Simulation summary

Ti3WAu2 [P4/mmm]; HSE06 (remark: doubtful: it includes the strain energy of another functional's geometry); E_form: -0.3 eV/atom
La2O2ClBr [P4mm]; HSE06; E_form: -3.3 eV/atom